{"compound": "hafnium rhodium germanide (HfRhGe)", "space_group": "P31m", "system": "neutral Ge antisite on the Hf site, 27-atom cell, from the pure elements", "method": "MACE-MPA-0 (machine-learned potential)", "formation enthalpy [eV]": 2.46}
{"compound": "TiNbWAl5 intermetallic", "space_group": "P4/mmm", "system": "Re substituting for W, 1 in 4", "method": "HSE06", "density of states within about 0.4 eV of the Fermi energy [states/eV per atom]": 0.446}
{"compound": "Fe2Co3 intermetallic", "space_group": "R-3m", "system": "(0001)-oriented surface, 8.1 Å film", "method": "LDA", "density of states within about 0.2 eV of the Fermi energy [states/eV per atom]": 0.933, "spin polarisation in the vicinity of the Fermi level [%]": -67.61, "largest single-site spin moment (m_max) [μB]": 2.608, "magnetocrystalline anisotropy energy (positive for an easy axis) [meV/atom]": 0.110, "orbital moment of the most magnetic element [μB]": 0.058}
{"compound": "zirconium vanadium telluride (ZrV2Te6)", "space_group": "C2/m", "system": "2D form, 2 layers", "method": "MS0", "remark": "doubtful: the cells may differ in a second way, such as a distortion that only some of them made, so their differences needn't come from the stated change", "density of states within about 0.2 eV of the Fermi energy [states/eV per atom]": 0.429, "spin polarisation in the vicinity of the Fermi level [%]": 55.03, "largest single-site spin moment (m_max) [μB]": 1.664}
{"compound": "vanadium aluminum germanide (V8AlGe2)", "space_group": "C2/m", "method": "PBEsol", "unit cell dimension a [Å]": 12.38, "unit-cell parameter b [Å]": 4.219, "c-axis length [Å]": 6.437, "theoretical density [g/cm³]": 6.569, "mean nearest-neighbour distance [Å]": 2.477, "β (conventional cell) [deg]": 119.4}
{"compound": "aluminum manganese tungsten oxide (Al2MnWO8)", "space_group": "Cmmm", "system": "neutral Al antisite on the W site, 48-atom cell", "method": "AM05+U", "remark": "doubtful: the moment doesn't fit the electron count, so bands are partly filled on this k-mesh", "net magnetic moment of the simulation cell (spin only) [μB]": 9.797, "largest single-site spin moment (m_max) [μB]": 3.050}
{"compound": "zinc metagermanate ilmenite", "system": "Ni substituting for Zn, 1 in 8", "method": "HSE06", "substitutional energy [eV]": 0.06}
{"compound": "Mg4IrPtAl2 intermetallic", "space_group": "P-6m2", "system": "Ca substituting for Mg (next to 3 Al, 3 Ir, 4 Mg and 1 Pt), 1 in 16", "method": "HSE06", "density of states within about 0.4 eV of the Fermi energy [states/eV per atom]": 0.368}
{"compound": "Zr2PdZn2 intermetallic", "space_group": "P4/mbm", "system": "neutral Zr antisite on the Zn site, 30-atom cell, from the pure elements", "method": "HSE06", "remark": "doubtful: it includes the strain energy of another functional's geometry", "formation enthalpy [eV]": 1.26}
{"compound": "hafnium diantimonide (HfSb2)", "space_group": "Pnnm", "system": "(010)-oriented surface, 18.7 Å film", "method": "HSE06", "remark": "doubtful: it includes the strain energy of another functional's geometry", "surface energy σ [J/m2]": 0.93}
{"compound": "YbPb3", "system": "(111) film, about 8 Å thick", "method": "HSE06", "WF [eV]": 3.63}
{"compound": "TiTe2", "space_group": "P63mc", "method": "HSE06+D3(BJ)", "density of states within about 0.4 eV of the Fermi energy [states/eV per atom]": 0.290}
{"compound": "ordered Sr4As0.5P2.5", "space_group": "I-4", "system": "neutral Sr vacancy (site 2 of 2), 28-atom cell, from the pure elements", "method": "r2SCAN+SOC", "remark": "doubtful: it includes the strain energy of another functional's geometry", "formation enthalpy [eV]": 4.29}
{"compound": "magnesium platinum silicide (Mg4PtSi2)", "space_group": "R-3m", "system": "Al substituting for Pt, 1 in 4", "method": "HSEsol", "density of states within about 0.4 eV of the Fermi energy [states/eV per atom]": 0.236}
{"compound": "Ga3Sr3Si2SbO14", "space_group": "P321", "method": "PBEsol+D3(BJ)", "remark": "doubtful: it includes the strain energy of another functional's geometry", "formation energy per atom [eV atom⁻¹]": -2.63}
{"compound": "D024 Pd3Ti", "space_group": "P63/mmc", "system": "W substituting for Pd (site 2 of 2), 1 in 36", "method": "PBEsol", "remark": "doubtful: the average over energy may be far from the value at the Fermi level itself, and can even change the other way", "density of states within about 0.4 eV of the Fermi energy [states/eV per atom]": 0.438}